Calculated properties

Compound  Case  Method  Remark  Result
diamond (Fd-3m) with N on 3.12% of the C sites (5.5×10²¹ cm⁻³)  periodic array of neutral dopants, at the undoped r2SCAN lattice, site symmetry 3m, no spin-orbit coupling  LAK on r²SCAN geometries  not checked against measurements  change in energy with doping of the lowest level split from the top of the valence band, for minority spin -0.201 eV; minority-spin spectral weight of the lowest level of the split valence band edge 65 %; change in energy with doping of the next-to-lowest level split from the top of the valence band, for minority spin 0.329 eV; spectral weight of the second-lowest-energy component of the split valence band maximum in the minority-spin channel 29 %
F-43m GaP with [Si_P] = 1.5×10²¹ cm⁻³ (6.25% of P sites)  neutral dopants in a periodic supercell, undoped r2SCAN lattice parameters, without SOC  r²SCAN  not checked against measurements  change in energy with doping of the lowest level arising from valence band edge splitting -0.763 eV; Bloch spectral weight of the lowest level of the split VBM 10 %; energy of the second-lowest VBM-derived level in the doped crystal relative to the undoped VBM 0.267 eV; spectral weight w of the second-lowest-lying state split from the VB edge 89 %
Cl-doped GaAs (F-43m, 6.9×10²⁰ cm⁻³, 3.12% of As sites substituted)  periodic neutral dopants on C<sub>2v</sub> sites, pristine r2SCAN cell, no SOC  LAK on r²SCAN geometries  not checked against measurements  change in energy with doping of the lowest level arising from valence band edge splitting -0.111 eV; Bloch spectral weight of the lowest level of the split VBM 59 %; energy of the second-lowest VBM-derived level in the doped crystal relative to the undoped VBM 0.074 eV; spectral weight w of the second-lowest-lying state split from the VB edge 29 %
MgZnO2 (Pmc21) with W on 12.5% of the Mg sites (2.6×10²¹ cm⁻³)  ordered alloy, periodic array of neutral dopants, at the undoped r2SCAN lattice, no spin-orbit coupling  TASK on r²SCAN geometries  not checked against measurements; the host is distorted throughout the cell  change in energy with doping of the lowest level split from the top of the valence band, for minority spin -0.495 eV; minority-spin spectral weight of the lowest level of the split valence band edge 10 %; change in energy with doping of the next-to-lowest level split from the top of the valence band, for minority spin -0.370 eV; spectral weight of the second-lowest-energy component of the split valence band maximum in the minority-spin channel 12 %; third-lowest split VBM level, shift on doping, minority spin 0.034 eV; spectral weight of the third-lowest split valence-band-edge level in the minority-spin channel 45 %
InGaZnO<sub>4</sub> in the R3m structure with 25% Sn occupancy of the Zn positions (dopant density 3.1×10²¹ cm⁻³)  host crystal with unmixed Ga and Zn layers at its undoped r2SCAN lattice constants, regularly spaced neutral dopants on sites with mirror symmetry only, without spin-orbit effects  TASK on r²SCAN geometries  not checked against measurements; the host is distorted throughout the cell; another form is close in energy, and other methods may prefer it  change in energy with doping of the lowest level arising from valence band edge splitting -0.390 eV; Bloch spectral weight of the lowest level of the split VBM 31 %; energy of the second-lowest VBM-derived level in the doped crystal relative to the undoped VBM -0.208 eV; spectral weight w of the second-lowest-lying state split from the VB edge 25 %
Cd-doped SiGe (F-43m, 7.3×10²⁰ cm⁻³, 3.12% of Ge sites substituted)  ordered alloy, neutral dopants in a periodic supercell, undoped r2SCAN lattice parameters, without SOC  LAK on r²SCAN geometries  not checked against measurements; its carriers are neither clearly free nor bound; the valence band edge is ill-defined  change in energy with doping of the lowest level split from the top of the valence band, for minority spin -0.471 eV; minority-spin spectral weight of the lowest level of the split valence band edge 35 %; change in energy with doping of the next-to-lowest level split from the top of the valence band, for minority spin 0.447 eV; spectral weight of the second-lowest-energy component of the split valence band maximum in the minority-spin channel 63 %
Pmc21 MgZnO<sub>2</sub> doped with 2.6×10^21 cm^-3 Hf on Mg sites (12.5% substitution)  long-range-ordered alloy, q = 0 dopant with periodic images, r2SCAN lattice of the undoped host, site point group m, no SOC  TASK on r²SCAN geometries  not checked against measurements; the host is distorted throughout the cell  change in energy with doping of the lowest level arising from valence band edge splitting -0.463 eV; Bloch spectral weight of the lowest level of the split VBM 30 %; energy of the second-lowest VBM-derived level in the doped crystal relative to the undoped VBM -0.025 eV; spectral weight w of the second-lowest-lying state split from the VB edge 43 %
P63mc 4H-SiC with 2.78% Tl occupancy of the C sublattice (1.3×10²¹ cm⁻³)  neutral impurity under periodic boundary conditions, hexagonal-layer site surrounded by 4 Si, site-symmetry group 3m, cell held at the undoped r2SCAN lattice, without spin-orbit coupling  TASK on r²SCAN geometries  not checked against measurements; another form is close in energy, and other methods may prefer it  ΔE on doping, lowest split VBM level (majority spin) -0.187 eV; spectral weight, lowest split VBM level (majority spin) 81 %; doping-induced shift of the second-lowest level of the split valence band edge (majority spin) 2.176 eV; spectral weight of the second-lowest VBM-derived level (majority spin) 10 %
2H-MoTe<sub>2</sub> (P63/mmc) substitutionally doped with tin to 5.4×10²⁰ cm⁻³ (4.17% of the molybdenum sites)  layered crystal in bulk form, neutral dopant superlattice, r2SCAN+rVV10 cell parameters of the undoped host, SOC excluded  LAK on r²SCAN+rVV10 geometries  not checked against measurements; the valence band edge is ill-defined  change in energy with doping of the lowest level split from the top of the valence band, for minority spin -0.125 eV; minority-spin spectral weight of the lowest level of the split valence band edge 63 %; change in energy with doping of the next-to-lowest level split from the top of the valence band, for minority spin -0.022 eV; spectral weight of the second-lowest-energy component of the split valence band maximum in the minority-spin channel 23 %
P-substituted In<sub>2</sub>O<sub>3</sub> (Ia-3, 3.12% of In atoms replaced, dopant density 9.5×10²⁰ cm⁻³)  ordered neutral dopants, site CN = 6 (O neighbors), undoped-host lattice (r2SCAN), site sym. 2, w/o SOC  TASK on r²SCAN geometries  not checked against measurements  change in energy with doping of the lowest level arising from valence band edge splitting -0.349 eV; Bloch spectral weight of the lowest level of the split VBM 10 %; energy of the second-lowest VBM-derived level in the doped crystal relative to the undoped VBM -0.078 eV; spectral weight w of the second-lowest-lying state split from the VB edge 43 %; doping-induced shift of the third-lowest level into which the valence band edge splits -0.014 eV; spectral weight of the third-lowest level into which the valence band edge splits 23 %
3C-SiC (F-43m) containing 3.0×10²¹ cm⁻³ of substitutional Tl_Si (6.25% of the Si sublattice)  periodic neutral impurities, r2SCAN lattice of the undoped host, spin-orbit coupling neglected  r²SCAN  not checked against measurements; its carriers are neither clearly free nor bound; the valence band edge is ill-defined  change in energy with doping of the lowest level arising from valence band edge splitting -0.594 eV; Bloch spectral weight of the lowest level of the split VBM 33 %; energy of the second-lowest VBM-derived level in the doped crystal relative to the undoped VBM 0.310 eV; spectral weight w of the second-lowest-lying state split from the VB edge 56 %
2H-MoS<sub>2</sub> (P63/mmc) substitutionally doped with tin to 7.7×10²⁰ cm⁻³ (4.17% of the molybdenum sites)  bulk layered, fixed cell of the undoped crystal (r2SCAN+rVV10), periodic neutral dopants, C2v site, SOC excluded  TASK on r²SCAN+rVV10 geometries  not checked against measurements; another form is close in energy, and other methods may prefer it; its carriers are neither clearly free nor bound; the valence band edge is ill-defined  change in energy with doping of the lowest level split from the top of the valence band, for minority spin -0.438 eV; minority-spin spectral weight of the lowest level of the split valence band edge 15 %; change in energy with doping of the next-to-lowest level split from the top of the valence band, for minority spin -0.125 eV; spectral weight of the second-lowest-energy component of the split valence band maximum in the minority-spin channel 30 %; third-lowest split VBM level, shift on doping, minority spin 0.071 eV; spectral weight of the third-lowest split valence-band-edge level in the minority-spin channel 44 %
Zn-substituted 4H-SiC (P63mc, dopant concentration 7.6×10²⁰ cm⁻³, 1.56% of Si positions)  neutral impurity under periodic boundary conditions, hexagonal-layer site surrounded by 4 C, site-symmetry group 3m, cell held at the undoped r2SCAN lattice, without spin-orbit coupling  r²SCAN  not checked against measurements; another form is close in energy, and other methods may prefer it; the valence band edge is ill-defined  change in energy with doping of the lowest level split from the top of the valence band, for minority spin -0.112 eV; minority-spin spectral weight of the lowest level of the split valence band edge 73 %; change in energy with doping of the next-to-lowest level split from the top of the valence band, for minority spin 0.539 eV; spectral weight of the second-lowest-energy component of the split valence band maximum in the minority-spin channel 25 %
Fd-3m Si_(1−x)Zn_x with x = 1.56% (7.7×10²⁰ substitutional Zn atoms per cm³)  neutral dopants in a periodic supercell, undoped r2SCAN lattice parameters, without SOC  LAK on r²SCAN geometries  not checked against measurements; its carriers are neither clearly free nor bound; the valence band edge is ill-defined  change in energy with doping of the lowest level split from the top of the valence band, for minority spin -0.452 eV; minority-spin spectral weight of the lowest level of the split valence band edge 30 %; change in energy with doping of the next-to-lowest level split from the top of the valence band, for minority spin 0.387 eV; spectral weight of the second-lowest-energy component of the split valence band maximum in the minority-spin channel 68 %
Mg-doped SiGe (F-43m, 7.3×10²⁰ cm⁻³, 3.12% of Si sites substituted)  ordered alloy, neutral dopants in a periodic supercell, undoped r2SCAN lattice parameters, without SOC  HSE06 on r²SCAN geometries  not checked against measurements; its carriers are neither clearly free nor bound; the valence band edge is ill-defined  change in energy with doping of the lowest level split from the top of the valence band, for minority spin -0.440 eV; minority-spin spectral weight of the lowest level of the split valence band edge 38 %; change in energy with doping of the next-to-lowest level split from the top of the valence band, for minority spin 0.517 eV; spectral weight of the second-lowest-energy component of the split valence band maximum in the minority-spin channel 60 %
ZnO (P63mc) with Ti on 6.25% of the Zn sites (2.6×10²¹ cm⁻³)  periodic array of neutral dopants, at the undoped r2SCAN lattice, site symmetry m, no spin-orbit coupling  TASK on r²SCAN geometries  not checked against measurements; another form is close in energy, and other methods may prefer it  ΔE on doping, lowest split VBM level (majority spin) -0.609 eV; spectral weight, lowest split VBM level (majority spin) 8 %; doping-induced shift of the second-lowest level of the split valence band edge (majority spin) -0.016 eV; spectral weight of the second-lowest VBM-derived level (majority spin) 73 %
SiGe (F-43m) with O on 1.56% of the Ge sites (3.7×10²⁰ cm⁻³)  ordered alloy, periodic array of neutral dopants, at the undoped r2SCAN lattice, site symmetry mm2, no spin-orbit coupling  LAK on r²SCAN geometries  not checked against measurements  change in energy with doping of the lowest level arising from valence band edge splitting -0.080 eV; Bloch spectral weight of the lowest level of the split VBM 57 %; energy of the second-lowest VBM-derived level in the doped crystal relative to the undoped VBM 0.017 eV; spectral weight w of the second-lowest-lying state split from the VB edge 32 %
3C-SiC (F-43m) containing 1.5×10²¹ cm⁻³ of substitutional Pb_Si (3.12% of the Si sublattice)  periodic neutral impurities, r2SCAN lattice of the undoped host, spin-orbit coupling neglected  r²SCAN  not checked against measurements  change in energy with doping of the lowest level arising from valence band edge splitting -0.637 eV; Bloch spectral weight of the lowest level of the split VBM 10 %; energy of the second-lowest VBM-derived level in the doped crystal relative to the undoped VBM 0.053 eV; spectral weight w of the second-lowest-lying state split from the VB edge 86 %